Simulation summary

With PBE+D3(BJ), we obtain for the (010) surface of InGaAlAs3 (Imm2) (8.2 Å film) a calculated E_gap of 1.0 eV.
Calculations on the (100) surface of HfGeO4 (Cmmm) (13.1 Å film) with PBE yield an average nearest-neighbor distance of 1.929 angstrom, a film thickness t from the outermost nuclear positions of 12.77 angstrom and a min. internuclear distance of 1.812 angstrom.
Calculations on a (100)-oriented surface of MgSeTe2Zn2 (Imm2) (4.3 Å film) with PBEsol yield a calculated E_gap of 2.4 eV.
With PBE+D3(BJ), we obtain for a neutral Li-on-S antisite (site 3 of 3) in LiTi3S6 (P-3m1) (40-atom cell) a mean density of states in a window of roughly ±0.4 eV centred on EF of 0.444 states/eV per atom.
Calculations on a (010)-oriented surface of Mo2W (Fmmm) (6.7 Å film) with PBEsol yield a mean density of states in a window of roughly ±0.2 eV centred on EF of 0.902 states/eV per atom.
Calculations on the (110) surface of Co (Fm-3m) (6.2 Å film) with r2SCAN yield a mean density of states in a window of roughly ±0.2 eV centred on EF of 0.964 states/eV per atom, a spin polarization ratio near the Fermi energy of -71.19 % and a largest single-site spin moment (m_max) of 2.060 Bohr magnetons.
Calculations on a (010)-oriented surface of Si4TaW (Cmmm) (11.9 Å film) with r2SCAN+SOC yield an E_vac − EF of 4.3 eV.
Calculations on a (010)-oriented surface of MoNb (Cmmm) (11.4 Å film) with PW91 (remark: doubtful: it includes the strain energy of another functional's geometry) yield a specific surface energy of 2.4 J m-2.